{"formula": "clean (110) facet of Mo", "case": "MoO2Cl2 adsorbed on a full inhibitor layer of acetic acid (bound by AcOH → C2H3O* + O* + ½ H2; 3.9 per nm²), A = 1.54 nm² per cell", "xc": "transition-state theory on optB88-vdW//r2SCAN+rVV10", "remark": "not checked against measurements; with estimated vibrations", "Arrhenius activation energy Ea,des for desorption of the intact molecule, T = 400 °C [eV]": 1.78, "log10[k_des,mol (s⁻¹)] at 250 °C": 1.0, "log10[k_des,mol (s⁻¹)] at 400 °C": 4.9, "log10[k_des,mol (s⁻¹)] at 550 °C": 7.3}
{"formula": "a-SiO2 slab with 4.1 surface OH per nm²", "case": "(2,4-dimethylpentadienyl)(ethylcyclopentadienyl)ruthenium adsorbed on a full inhibitor layer of (dimethylamino)trimethylsilane (bound by SiMe3(NMe2) + H* → SiC3H9* + C2H7N; 2.8 per nm²), less one molecule per cell,, A = 1.45 nm² per cell", "xc": "transition-state theory on ωB97M-V//r2SCAN+rVV10", "remark": "not checked against measurements; one patch of a glass that a learned potential made; the slab has a lower form; with estimated vibrations", "Arrhenius activation energy Ea,des for desorption of the intact molecule, T = 250 °C [eV]": 0.80, "log10[k_des,mol (s⁻¹)] at 150 °C": 9.4, "log10[k_des,mol (s⁻¹)] at 250 °C": 11.2, "log10[k_des,mol (s⁻¹)] at 350 °C": 12.4}
{"formula": "clean (0001) facet of Ru", "case": "(1-ethyl-1,4-cyclohexadiene)(ethylbenzene)ruthenium adsorbed on a full inhibitor layer of (dimethylamino)trimethylsilane (bound by SiMe3(NMe2) → SiC5H14N* + ½ H2; 1.9 per nm²), less one molecule per cell,, A = 1.57 nm² per cell", "xc": "transition-state theory on optB88-vdW//r2SCAN+rVV10", "remark": "not checked against measurements; with estimated vibrations", "Arrhenius activation energy Ea,des for desorption of the intact molecule, T = 250 °C [eV]": 1.28, "log10[k_des,mol (s⁻¹)] at 150 °C": 1.9, "log10[k_des,mol (s⁻¹)] at 250 °C": 4.8, "log10[k_des,mol (s⁻¹)] at 350 °C": 6.8}
{"formula": "hydroxylated monoclinic ZrO2(-111) with 4.5 bridging OH nm⁻²", "case": "tricarbonyl(trimethylenemethane)ruthenium adsorbed on a full inhibitor layer of aniline (bound by aniline + OH* → C6H6N* + H2O; 2.3 per nm²), less one molecule per cell,, A = 1.33 nm² per cell", "xc": "transition-state theory on HSE06-D3(BJ)//r2SCAN+rVV10", "remark": "not checked against measurements; with estimated vibrations", "Arrhenius activation energy Ea,des for desorption of the intact molecule, T = 250 °C [eV]": 1.06, "log10[k_des,mol (s⁻¹)] at 150 °C": 4.2, "log10[k_des,mol (s⁻¹)] at 250 °C": 6.7, "log10[k_des,mol (s⁻¹)] at 350 °C": 8.3}
{"formula": "clean (110) facet of W", "case": "(cyclopentadienyl)tris(dimethylamido)hafnium adsorbed on a full inhibitor layer of 2,2,6,6-tetramethyl-3,5-heptanedione (enol) (bound by Hthd → C11H19O2* + ½ H2; 1.3 per nm²), less one molecule per cell,, A = 1.48 nm² per cell", "xc": "transition-state theory on rev-vdW-DF2//r2SCAN+rVV10", "remark": "not checked against measurements; with estimated vibrations", "Arrhenius activation energy Ea,des for desorption of the intact molecule, T = 250 °C [eV]": 2.31, "log10[k_des,mol (s⁻¹)] at 150 °C": -3.6, "log10[k_des,mol (s⁻¹)] at 250 °C": 1.7, "log10[k_des,mol (s⁻¹)] at 350 °C": 5.3}
{"formula": "a-WO3 surface (4.1 OH nm⁻²) representing the native oxide of tungsten", "case": "HfI4 adsorbed, A = 1.46 nm² per cell", "xc": "transition-state theory on optB88-vdW//r2SCAN+rVV10", "remark": "not checked against measurements; one patch of a glass that a learned potential made", "Arrhenius activation energy Ea,des for desorption of the intact molecule, T = 250 °C [eV]": 1.24, "log10[k_des,mol (s⁻¹)] at 150 °C": 3.0, "log10[k_des,mol (s⁻¹)] at 250 °C": 5.8, "log10[k_des,mol (s⁻¹)] at 350 °C": 7.7, "log10[k_des,mol (s⁻¹)] at 450 °C": 9.1}
{"formula": "bare TiN(100)", "case": "MoO2Cl2 adsorbed on a full inhibitor layer of butanal (bound by butanal → C4H7O* + ½ H2; 5.6 per nm²), less one molecule per cell,, 1.78 nm² cell", "xc": "transition-state theory on rev-vdW-DF2//r2SCAN+rVV10", "remark": "not checked against measurements; with estimated vibrations", "Arrhenius activation energy Ea,des for desorption of the intact molecule, T = 400 °C [eV]": 1.42, "log10[k_des,mol (s⁻¹)] at 250 °C": 5.4, "log10[k_des,mol (s⁻¹)] at 400 °C": 8.5, "log10[k_des,mol (s⁻¹)] at 550 °C": 10.4}
{"formula": "amorphous Si3N4 with 4.3 NH2 and 4.3 NH per nm²", "case": "HfCl4 adsorbed on a full inhibitor layer of 1,2,4-triazole (bound by triazole + NH2* → C2H2N3* + NH3; 3.4 per nm²), 1.16 nm² cell", "xc": "transition-state theory on rev-vdW-DF2//r2SCAN+rVV10", "remark": "not checked against measurements; one patch of a glass that a learned potential made; the slab has a lower form; with estimated vibrations", "Arrhenius activation energy Ea,des for desorption of the intact molecule, T = 250 °C [eV]": 1.34, "log10[k_des,mol (s⁻¹)] at 150 °C": 2.1, "log10[k_des,mol (s⁻¹)] at 250 °C": 5.2, "log10[k_des,mol (s⁻¹)] at 350 °C": 7.2}